First-principles data

According to PBE, a neutral carbon vacancy (next to 3 Hf and 3 Zr) in Hf3ZrC4 (hafnium zirconium carbide) (space group R-3m, No. 166) (relative to the pure elements, supercell of 32 atoms) has a ΔE_f of 1.4 eV.
According to HSE06@PBE, the (11-20) face of NaLaOSe (space group R3m, No. 160) (t_film = 10.0 Å) has a calculated smallest direct gap of 2.645 eV.
At the HSE06@PBE level, the (110) face of zinc-blende GaN (t_film = 11.3 Å) shows a valence band maximum below the vacuum level of 6.7 eV. Experiment gives GaN (P63mc) an ionisation energy of 7.5 eV (p-type; sum of electron affinity and band gap).
At the mBJ level, Sc3In3Y2N8 (scandium indium yttrium nitride) (space group Pm, No. 6) shows a calculated bandgap energy of 1.7 eV.
At the r²SCAN+SOC level, a neutral lithium interstitial in intermetallic LiAu2 (space group P-3m1, No. 164) (biaxially strained by +1.2% in the (0001) plane ({111} in cubic notation), cell of 27 atoms, lithium-rich conditions) (remark: doubtful: it includes the strain energy of another functional's geometry) shows a ΔE_f of 1.1 eV.
At the PBEsol level, the (001) face of MgGeO3 (space group C2/m, No. 12) (t_film = 6.2 Å) shows a surface energy of 0.6 J m-2.
According to LDA (VWN), a neutral Ti-on-Mo antisite in La2TiMoN4 (space group P-6m2) (32-atom cell) has an electronic density of states near the Fermi level (within about 0.4 eV) of 0.237 states/eV per atom.
According to PBE, the (001) face of B33 ZrNi (t_film = 10.2 Å) has an electronic density of states near the Fermi level (within about 0.2 eV) of 0.898 states/eV per atom.
At the LDA level, the (110) face of CaB6 (calcium boride) (space group Pm-3m, No. 221) (t_film = 14.6 Å) (remark: doubtful: it includes the strain energy of another functional's geometry) shows a surface energy of 3.2 J m-2.
According to r2SCAN, HfZr3O8 (hafnium zirconium oxide) (space group I-42m, No. 121) has a cell volume per atom of 11 Å3/atom.
At the EAM (force field) level, the (110) face of intermetallic Ti2Ag (space group I4/mmm, No. 139) (t_film = 16.1 Å) shows a surface energy of 1.3 J m-2.
At the PBEsol level, a neutral antimony vacancy (next to 6 Te) in a sheet of GeSb2Se2Te2 (relative to the pure elements, supercell of 28 atoms) (remark: doubtful) shows a ΔE_f of 0.9 eV.
According to LDA, the (010) face of intermetallic Ti2CoCu (space group P21/m, No. 11) (t_film = 7.5 Å) has a WF of 3.9 eV.
At the PBE level, ZrTi4N5 (zirconium titanium nitride) (space group I4/m, No. 87) shows an electronic density of states near the Fermi level (within about 0.2 eV) of 0.437 states/eV per atom.
According to WC, a neutral In vacancy in InGaAl2O6 (space group R3) (40-atom cell, from the pure elements) (remark: doubtful: it includes the strain energy of another functional's geometry) has a ΔE_f of 8.2 eV.
According to r2SCAN, a 2D sheet of Hf2TiS6 (hafnium titanium sulfide) (space group C2/m, No. 12) (2-layer stack) has a harmonic average of the effective mass of holes over crystal directions of 0.245 m_e.
According to r2SCAN, a neutral Hf interstitial in SrHfSb2Te2 (space group Pmm2) (under -0.75% of biaxial strain in the (100) plane (on the ordered crystal's own axes), 24-atom cell, from the pure elements) (remark: doubtful: it includes the strain energy of another functional's geometry) has a ΔE_f of 0.8 eV.
According to HSE03, phosphorus incorporated on the selenium sublattice in a sheet of MoSe2 (molybdenum selenide) (4.17% P substitution) has an E_vac − E_CBM of 5.4 eV.
At the PBEsol level, zinc incorporated on the cobalt sublattice in LaCoCuSi2 (lanthanum cobalt copper silicide) (space group I-4m2, No. 119) (1 out of 5) shows a substitution energy E_sub of -0.1 eV.
According to PBE+D3, SnGeSi4O12 (space group C2, No. 5) (remark: doubtful) has a harmonic average of the effective mass of holes over crystal directions of 3.155 m_e.
According to revPBE+D3(BJ), the (11-20) surface of MgCd2ZnS4 (space group P3m1) (8.0 Å film) has a calculated bandgap energy of 2.4 eV.
At the PBEsol level, intermetallic Ni3Fe (space group I4/mmm, No. 139) shows an a-axis lattice constant of 3.488 Å and a lattice constant c of 6.969 Å.
At the PBE level, the (100) face of GeSiO4 (space group Pmn21, No. 31) (t_film = 7.0 Å) shows a calculated smallest direct gap of 1.077 eV.
At the PBE level, the (110) surface of 3C-SiC (space group F-43m) (4.7 Å film, hydrogen-capped) shows a calculated smallest direct gap of 2.865 eV. Experiment gives bulk SiC (3C, F-43m) a smallest direct gap of 6.0 eV (298 K).